Q: What does LAK on r2SCAN geometries give for an O atom (bonded to 2 Ga and 1 Zn; 3.00 Å from the defect) at an O vacancy (charge 0; the missing O was bonded to 1 In, 1 Ga and 2 Zn; nearest metals Ga at 1.5 Å, Zn at 1.7 Å, In at 2.3 Å, Zn at 2.6 Å and Zn at 3.3 Å) in amorphous InGaZnO4 (remark: such values missed their lab check; a learned potential made the glass)?
A: The ¹⁷O C_Q is 5.68 MHz.